{"formula": "CuHg2BS4", "sg": "I-4", "xc": "r2SCAN+D4", "net spin moment [μB/atom]": 0.00}
{"formula": "monoclinic Sr2YAg5Se6", "sg": "#12", "xc": "DFT-r2SCAN", "net spin moment [μB/atom]": 0.00}
{"formula": "tetragonal LiYPdGe2", "sg": "#119", "xc": "DFT-r2SCAN", "net spin moment [μB/atom]": 0.00}
{"formula": "MgSb2Se4", "sg": "C2/m", "xc": "r2SCAN+rVV10", "net spin moment [μB/atom]": 0.00}